First-principles data

Q: What does r2SCAN give for wurtzite GaN with La on 25% of the cation sites (stress-free, one quasi-random Ga36La12N48 cell, single domain) (remark: the same calculation in r2SCAN+rVV10 missed its lab check)?
A: The piezoelectric constant d33 is 7.2 pm/V, the piezoelectric constant d31 is -4.2 pm/V, the piezoelectric constant d15 is -9.4 pm/V and the piezoelectric constant d33,f of a clamped film (along c) is 3.83 pm/V.

Task: estimate the PBE0-D3(BJ) result for gaseous Cu(C5Me5)2.
Answer: dipole moment 0.26 D, HOMO energy -4.71 eV, computed HOMO-LUMO gap 2.45 eV, zero-point energy 1157.7 kJ/mol, standard entropy at 298 K 746 J/(mol K) and harmonic wavenumber of the strongest infrared band 3026 cm-1

Q: What does transition-state theory on r2SCAN+rVV10 give for the reaction MoO2Cl2 → MoO2Cl* + Cl* at a full inhibitor layer of acetylacetone (enol) (bound by Hacac → C5H7O2* + ½ H2; 2.7 per nm²) on Cu(111) (clean surface) (1.48 nm² surface unit cell, gas-phase pressure of 10 Pa) (remark: not checked against measurements; from a constrained structure, not a true saddle; the adsorbed precursor is ionized, so this holds only at about one per cell; the inhibitors move aside, over an unknown barrier; the top may be a constrained point on the way into the layer; with estimated vibrations)?
A: The Arrhenius activation energy of the reaction from the adsorbed state (400 °C) is 0.13 eV, the log10 of the prefactor of the reaction from the adsorbed state in s⁻¹ (400 °C) is 12.2, the log10 of the rate constant of the reaction from the adsorbed state in s⁻¹ (400 °C) is 11.2 and the log10 of the forward rate per site in s⁻¹, ignoring the reverse reaction (400 °C) is 3.3.

Task: estimate the PBEsol (partly with r2SCAN force constants) + T-matrix and Boltzmann transport result for substitutional iron on the gallium site (Fe_Ga) in β-Ga₂O₃ [C2/m] (octahedral Ga site, charge +2, 3 unpaired electrons, no free-carrier scattering, 1e20 defects/cm³, 300 K, relaxation-time approximation) (remark: the same calculation in r2SCAN missed its lab check on dopants that give free carriers; the defect's scattering is probably a little low; leaves out scattering by the defect's spin or reorientation; the change in the bonds probably reaches beyond the atoms calculated; sensitive to a small gap between the defect's levels).
Answer: phonon frequency (below which 50% of the heat is carried) 2.1 THz and phonon mean free path (below which 50% of the heat is carried) 76 nm